| Compound | Space group | Case | Theory | Result |
|---|---|---|---|---|
| Ag1 Al1 Te2 | R-3m, #166 | - | r²SCAN | electrical resistivity at 300 K 148.0 μΩ cm |
| Au2 In3 Ir1 | P4/mmm, #123 | at the lattice parameters of Mg3IrAu2 | MACE-MPA-0 (machine-learned potential) | lowest zone-centre optic mode frequency (negative when imaginary) 59.25 cm-1 |